First-principles data

With LAK ΔSCF on r2SCAN geometries, we obtain for a Zn atom (neighbours O at 1.88, 1.98 and 2.06 Å; H at 1.71 Å; nearest metal Ga at 2.81 Å; 1.71 Å from the defect) at an O vacancy holding one H (charge +1; as H on metal; the missing O was bonded to 1 Ga and 2 Zn; nearest metals Zn at 1.9 Å, Zn at 2.1 Å, Ga at 2.1 Å, Zn at 2.8 Å and In at 3.3 Å) in InGaZnO4 in the amorphous state (remark: not checked against measurements; a learned potential made the glass; includes a lasting rearrangement of the glass; without the cell's charged background, about 0.2 eV higher per unit of positive charge) a core-electron binding energy shift ΔCEBE of Zn 2p from the Zn mean in the defect-free film of 0.38 eV.